Computed values

zirconium rhodium germanide ZrRh$_{6}$Ge$_{4}$ [No. 187], neutral point defect Va$_{\mathrm{Ge}}$ (9-fold site), 33-atom simulation cell by PBEsol+DMFT → largest lasting moment of a d shell in the paramagnet 0.068 μB, largest instantaneous moment of a d shell 1.216 μB
zeta-Nb$_{2}$O$_{5}$, point defect Rh$_{\mathrm{Nb}}$, substituted fraction x = 1/8 by DFT (r2SCAN) → net spin moment of the cell 2 μB, largest spin moment on one atom 0.778 μB
KRhTe2 [R3m], (11-20) surface, 8.2 Å film by DFT (r2SCAN) → electron affinity 3.31 eV
ordered Mg$_{2.5}$Zn$_{0.5}$Cu$_{2}$ (101) surface [No. 123], 9.2-Å-thick slab by WC (remark: doubtful: it includes the strain energy of another functional's geometry) → surface energy 1.24 J/m2
Pt$_{2}$Al intermetallic [No. 225] by DFT-PBEsol → density of states within about 0.4 eV of the Fermi level 0.296 states/eV per atom
LaPtAuAl$_{2}$ intermetallic [No. 129], (100) slab, 8.7-Å-thick slab by DFT-PBEsol → density of states within about 0.2 eV of the Fermi level 0.626 states/eV per atom
Fe2Co3Pd3 [P3m1], (11-20) surface, 5.3 Å film by DFT (r2SCAN) → density of states within about 0.2 eV of the Fermi level 0.667 states/eV per atom, spin polarisation near the Fermi level -35.71 %, largest spin moment on one atom 3.340 μB
tin telluride Sn$_{5}$Te$_{7}$ [No. 164], point defect Br$_{\mathrm{Te}}$ (site 1 of 4), substituted fraction x = 1/21 by r²SCAN+rVV10 → lattice constant a 4.280 Å, lattice constant c 24.14 Å, mean distance from the doped site to its 6 nearest neighbours 3.241 Å, change in volume per atom 0.561 %
Mg$_{3}$La$_{3}$Ir$_{2}$Au intermetallic [No. 157], neutral point defect Mg$_{\mathrm{Ir}}$, 27-atom simulation cell by DFT-PBEsol → mean outward shift of the defect site's first shell of neighbours 0.136 Å, largest shift of a host atom 0.182 Å
Fr$_{2}$NbSeBr$_{5}$ [No. 107] by DFT-PBEsol (remark: without LO-TO splitting) → highest zone-center phonon frequency 334 cm-1
Co$_{8}$Sn intermetallic [No. 139] by DFT (LDA) → net magnetic moment 1.37 μB/atom
RbLiSe [P4/nmm], (100) surface, 20.5 Å film by vdW-DF-C09 → ionization energy 3.79 eV
hexagonal perovskite Ba$_{5}$Nb$_{4}$O$_{15}$, point defect Ga$_{\mathrm{Nb}}$ (3-fold site), substituted fraction x = 1/4 by hybrid DFT (HSE06) (remark: doubtful: it includes the strain energy of another functional's geometry) → substitution energy 8.28 eV
Ca$_{2}$Pt$_{3}$PdAl$_{4}$ intermetallic [No. 115], point defect Ag$_{\mathrm{Pt}}$ (4-fold site), substituted fraction x = 1/12 by DFT-PBEsol → density of states within about 0.4 eV of the Fermi level 0.508 states/eV per atom
ordered In$_{0.75}$Ga$_{0.25}$Te$_{0.75}$S$_{0.25}$ [No. 1] by DFT (LDA) → theoretical band gap 0.00 eV
barium iron lead oxide Ba$_{3}$Fe$_{2}$PbO$_{9}$ [No. 164], neutral point defect Va$_{\mathrm{O}}$ (next to 2 Fe), 30-atom simulation cell by r²SCAN+rVV10 → density of states within about 0.4 eV of the Fermi level 0.083 states/eV per atom, spin polarisation near the Fermi level 60.17 %, net spin moment of the cell 18 μB, largest spin moment on one atom 3.600 μB
sodium magnesium aluminum sulfide NaMg$_{2}$AlS$_{4}$ [No. 121], neutral point defect Mg$_{\mathrm{Al}}$, vs. pure elements, 64 atoms/cell by BEEF-vdW (remark: doubtful: it includes the strain energy of another functional's geometry) → formation energy 1.90 eV
Tl$_{2}$GeF$_{6}$ (110) surface [No. 225], 6.0-Å-thick slab by PET-MAD-S 1.6 (machine-learned potential) → surface energy 0.19 J/m2
Li3PTe2Se2 [Pc] by DFT-PBEsol → hole mass (harmonic mean over directions) 0.955 m_e, shear modulus (Hill average) 5.73 GPa, Young's modulus (Hill average) 15.85 GPa, highest zone-centre vibration of the computed cell 422.1 cm⁻¹, energy of mixing from Li3PSe4 and Li3PTe4 in the Pmn21 structure 4.372 meV/atom, Poisson's ratio (Hill average) 0.383
Mg2IrAl3 [P63/mmc], (10-10) surface, 13.6 Å film by hybrid DFT (HSE06) → density of states within about 0.2 eV of the Fermi level 0.327 states/eV per atom
KCaClBr2 [Cmcm], (110) surface, 12.1 Å film by DFT-PBEsol → theoretical smallest direct gap 4.177 eV
Au$_{3}$Cu$_{2}$ intermetallic [No. 139] by DFT (r2SCAN) → lattice constant a 2.831 Å, lattice constant c 18.92 Å
Ru$_{2}$CuAl$_{3}$ intermetallic [No. 129], neutral point defect B$_{\mathrm{i}}$, 24-atom simulation cell by DFT-PBEsol → density of states within about 0.4 eV of the Fermi level 0.362 states/eV per atom
ScSeCl, neutral point defect Va$_{\mathrm{Se}}$ in a sheet, 36-atom simulation cell by DFT (r2SCAN) (remark: doubtful) → net spin moment of the cell 0.500 μB, largest spin moment on one atom 0.062 μB
La6PAs5 [C2/m], (010) surface, 19.4 Å film by SevenNet-l3i5 (machine-learned potential) → surface energy 1.00 J/m2
IrRuRh4Ni2Al8 [Imm2] by DFT (r2SCAN) → volume 12.9 Å³/atom
Ti$_{3}$In intermetallic, (001)-oriented film, ~10 Å thick ({10-10} of the parent hexagonal lattice), outermost In replaced by Tl by hybrid DFT (HSE06) → density of states within about 0.2 eV of the Fermi level 0.605 states/eV per atom
calcium indium oxide Ca$_{4}$In$_{2}$O [No. 141], (001) slab, 6.8-Å-thick slab by DFT (LDA) → work function 3.31 eV
Sc2TiGa9 [P4/mmm], neutral Ga vacancy (site 1 of 4), 24-atom cell by r²SCAN+D3(BJ) → density of states within about 0.4 eV of the Fermi level 0.331 states/eV per atom
KRb4AuO2Te [P4/mmm] by hybrid DFT (HSE06) → volume 33.5 Å³/atom
infinite-layer LaNiO$_{2}$ by DFT (r2SCAN) → density of states within about 0.4 eV of the Fermi level 0.540 states/eV per atom, largest spin moment on one atom 0.939 μB
Rh5In6 [Immm], Pb substituting for In (12-fold site), 16.7% Pb by DFT (r2SCAN) → lattice constant a 4.538 Å, lattice constant b 6.345 Å, lattice constant c 13.73 Å, mean distance from the doped site to its 12 nearest neighbours 3.013 Å, change in volume per atom 2.005 %